DFT results

According to HSE06 hybrid DFT, the N interstitial in Ge4Se3S (P-1, no. 2) (ordered phase of the alloy) (remark: this charge state isn't settled) has a distance from the N atom to its nearest neighbour, Ge (charge -1) of 1.78 Å and a distance from the N atom to its nearest neighbour, Ge (charge -3) of 1.84 Å.
At the r2SCAN+rVV10 level, a N-on-S substitution in Ge4SeS3 (P-1, no. 2) (ordered-alloy cell, site 2i, Ge coordination number 3, mean interatomic distance to these Ge atoms 2.44 Å) shows a distance from the N atom to its nearest neighbour, Ge (charge 0) of 1.89 Å, a displacement of the N atom from the lattice site (charge 0) of 0.44 Å, a distance from the N atom to its nearest neighbour, Ge (charge -1) of 1.93 Å and a displacement of the N atom from the lattice site (charge -1) of 0.40 Å.